hybrid DFT (HSE06) run on Ru₂RhAl₃ [P-3m1], (10-10) face, 7.3 Å thick layer (remark: doubtful: it includes the strain energy of another functional's geometry) finished: γ_surf = 2.9 J/m^2
DFT (PBEsol) run on GaAlAsSb [Pmc2₁], (110) face, 14.4 Å thick layer finished: γ_surf = 0.5 J/m^2
r2SCAN+SOC run on Sc3AsTe3 [P21/m], (010) surface, 9.9 Å film (remark: doubtful: it includes the strain energy of another functional's geometry) finished: γ_surf = 0.7 J/m^2
hybrid DFT (HSE06) run on Li₂AgAsS₄ [I-42m], (100) face, 5.5 Å thick layer finished: γ_surf = 0.4 J/m^2
hybrid DFT (HSE06) run on CdZn₂SeTe₂ [I-4m2], (100) face, 8.6 Å thick layer finished: γ_surf = 0.2 J/m^2
SevenNet-0 (machine-learned potential) run on Pd7ZnSb2As2 [I4/mmm], (001) surface, 14.9 Å film finished: γ_surf = 0.7 J/m^2
r2SCAN+rVV10 run on ScZn₂Ga₂ [I4/mmm], (100) face, 7.8 Å thick layer finished: γ_surf = 1.6 J/m^2
HSEsol run on tungsten digermanide [I4/mmm], (101) face, 15.3 Å thick layer (remark: doubtful: it includes the strain energy of another functional's geometry) finished: γ_surf = 1.9 J/m^2